crystal, space group, system, theory, remark, result
orthorhombic bismuth oxysulphide (Bi2O2S), "Pnnm, #58", Br_{O}, a hydrogen-like model (on r2SCAN's band mass), a hydrogen-like estimate, E_C − E_D (HSE06) 0.00 eV; deepest defect level from the nearest band edge (HSE06) 0.00 eV
triclinic bismuth tantalum oxide (Bi7Ta3O18), "P1, #1", Mo_{Ta}, the study of a defect in HSE06 (with r2SCAN's lattice and size correction), -, E_C − E_D (HSE06) 1.55 eV; defect acceptor charge transition level (CTL) relative to E_V from the HSE06 hybrid functional 2.76 eV; deepest defect level from the nearest band edge (HSE06) 1.55 eV
tetragonal LaBiOSe2, "P4/nmm, #129", F_{O}, a hydrogen-like model (on r2SCAN+rVV10's band mass), a hydrogen-like estimate, E_C − E_D (HSE06) 0.00 eV; deepest defect level from the nearest band edge (HSE06) 0.00 eV
tetragonal ZnAl2GeN4, "I-42m, #121", As_{Al}, the study of a defect in HSE06 (with r2SCAN's lattice and size correction), -, E_C − E_D (HSE06) 1.14 eV; deepest defect level from the nearest band edge (HSE06) 1.14 eV
monoclinic CaTiGeO5, "C2/c, #15", Ta_{Ti}, the study of a defect in HSE06 (with r2SCAN's lattice and size correction), -, E_C − E_D (HSE06) 0.35 eV; deepest defect level from the nearest band edge (HSE06) 0.35 eV
cubic La2O3, Ia-3, F on O's site, the study of a defect in HSE06 (with r2SCAN's lattice and size correction), -, E_C − E_D (HSE06) 0.51 eV; deepest defect level from the nearest band edge (HSE06) 0.51 eV
w-aluminium nitride, -, Pd_{Al}, the study of a defect in HSE06 (with r2SCAN's lattice and size correction), -, E_C − E_D (HSE06) 4.46 eV; defect acceptor charge transition level (CTL) relative to E_V from the HSE06 hybrid functional 2.52 eV; deepest defect level from the nearest band edge (HSE06) 2.52 eV
tetragonal silver mercury gallium sulfide (AgHg2GaS4), "I-42m, #121", F_{i}, the study of a defect in HSE06 (with r2SCAN's lattice and size correction), -, E_C − E_D (HSE06) 0.26 eV; defect acceptor charge transition level (CTL) relative to E_V from the HSE06 hybrid functional 0.96 eV; deepest defect level from the nearest band edge (HSE06) 0.26 eV
Mg2Ga2SeS4, P-3m1, Nb on Ga's site, the study of a defect in HSE06 (on r2SCAN+rVV10's structures), -, E_C − E_D (HSE06) 1.19 eV; deepest defect level from the nearest band edge (HSE06) 0.15 eV
tetragonal Cd2SnSiP4, "I-4, #82", B_{P}, the study of a defect in HSE06 (with r2SCAN's lattice and size correction), -, E_C − E_D (HSE06) 1.50 eV; defect acceptor charge transition level (CTL) relative to E_V from the HSE06 hybrid functional 0.68 eV; deepest defect level from the nearest band edge (HSE06) 0.69 eV
PdSiSe3, C2/m, interstitial As, the study of a defect in HSE06 (with r2SCAN+rVV10's lattice and size correction), -, E_C − E_D (HSE06) 0.92 eV; defect acceptor charge transition level (CTL) relative to E_V from the HSE06 hybrid functional 1.48 eV; deepest defect level from the nearest band edge (HSE06) 0.92 eV
tetragonal Cd4TeSe2S, "I-42m, #121", Sc_{Cd}, a hydrogen-like model (on r2SCAN+rVV10's band mass), a hydrogen-like estimate, E_C − E_D (HSE06) 0.02 eV; deepest defect level from the nearest band edge (HSE06) 0.02 eV
orthorhombic barium tin oxide (Ba4Sn3O10), "Cmce, #64", Br_{O}, the study of a defect in HSE06 (with r2SCAN's lattice and size correction), -, E_C − E_D (HSE06) 1.05 eV; defect acceptor charge transition level (CTL) relative to E_V from the HSE06 hybrid functional 3.67 eV; deepest defect level from the nearest band edge (HSE06) 1.05 eV
cubic ordered Ga0.875Al0.125P, "F-43m, #216", Ta_{Al}, the study of a defect in HSE06 (with r2SCAN's lattice and size correction), -, E_C − E_D (HSE06) 1.40 eV; defect acceptor charge transition level (CTL) relative to E_V from the HSE06 hybrid functional 2.24 eV; deepest defect level from the nearest band edge (HSE06) 0.86 eV
monoclinic Cd3Te2Se, "Cc, #9", Mo_{Cd}, the study of a defect in HSE06 (with r2SCAN+rVV10's lattice and size correction), -, E_C − E_D (HSE06) 0.39 eV; deepest defect level from the nearest band edge (HSE06) 0.43 eV
monoclinic barium titanium oxide (Ba2Ti3O8), "C2/m, #12", La_{Ba}, the study of a defect in HSE06 (with r2SCAN's lattice and size correction), -, E_C − E_D (HSE06) 0.82 eV; deepest defect level from the nearest band edge (HSE06) 0.94 eV
rhombohedral bismuth scandium sulfide (Bi3ScS6), "R-3, #148", W_{Sc}, the study of a defect in HSE06 (in r2SCAN+rVV10's lattice), -, E_C − E_D (HSE06) 1.02 eV; deepest defect level from the nearest band edge (HSE06) 1.02 eV
monoclinic barium trimolybdate (BaMo3O10), "P21/c, #14", Ta_{Mo}, the study of a defect in HSE06 (with r2SCAN's lattice and size correction), -, E_C − E_D (HSE06) 2.18 eV; defect acceptor charge transition level (CTL) relative to E_V from the HSE06 hybrid functional 1.71 eV; deepest defect level from the nearest band edge (HSE06) 1.71 eV
orthorhombic ordered CdSe0.75S0.25, "Pmn21, #31", O_{i}, the study of a defect in HSE06 (with r2SCAN's lattice and size correction), -, E_C − E_D (HSE06) 1.32 eV; deepest defect level from the nearest band edge (HSE06) 0.36 eV
rhombohedral bismuth tin selenide (Bi2SnSe4), "R-3m, #166", Ta_{Bi}, a hydrogen-like model (on r2SCAN+rVV10's band mass), a hydrogen-like estimate, E_C − E_D (HSE06) 0.00 eV; deepest defect level from the nearest band edge (HSE06) 0.00 eV
Ag2CdSiTeSe3, Cm, interstitial Al, a hydrogen-like model (on r2SCAN+rVV10's band mass), a hydrogen-like estimate, E_C − E_D (HSE06) 0.02 eV
rhombohedral zirconium tin oxide (ZrSnO3), "R-3, #148", S_{i}, the study of a defect in HSE06 (with r2SCAN+rVV10's lattice and size correction), -, E_C − E_D (HSE06) 2.66 eV; defect acceptor charge transition level (CTL) relative to E_V from the HSE06 hybrid functional 1.28 eV; deepest defect level from the nearest band edge (HSE06) 1.28 eV
monoclinic mercury cadmium sulfide (HgCd2S3), "Cc, #9", Tl_{Cd}, a hydrogen-like model (on r2SCAN+rVV10's band mass), a hydrogen-like estimate, E_C − E_D (HSE06) 0.01 eV; deepest defect level from the nearest band edge (HSE06) 0.01 eV
tetragonal Ga2GeS, "I-42d, #122", Hf_{Ga}, the study of a defect in HSE06 (with r2SCAN's lattice and size correction), -, E_C − E_D (HSE06) 0.21 eV; deepest defect level from the nearest band edge (HSE06) 0.21 eV